First-principles data

- orthorhombic VCr2Si6 (C222): r2SCAN meta-GGA field gradient Vzz (V) -2.45 ×10²¹ V/m², field gradient's asymmetry (V) 0.45, quadrupole coupling size (V) 3.08 MHz, highest NQR line (V) 0.646 MHz, field gradient Vzz (Cr) -2.41 ×10²¹ V/m², field gradient's asymmetry (Cr) 0.10
- monoclinic Fr2MnVS4 (C2/c): r2SCAN+rVV10 field gradient Vzz (Fr) 13.4 ×10²¹ V/m², field gradient's asymmetry (Fr) 0.36, field gradient Vzz (Mn) -4.09 ×10²¹ V/m², field gradient's asymmetry (Mn) 0.37, quadrupole coupling size (Mn) 32.7 MHz, highest NQR line (Mn) 9.56 MHz
- monoclinic Ti2PdSi2 (C2/m): r2SCAN meta-GGA permittivity at 633 nm (ε1) 1.6, permittivity at 633 nm (ε2) 20
- monoclinic Tl3Y2SbSe6 (C2/m): r2SCAN+rVV10 volume 28 Å³ per atom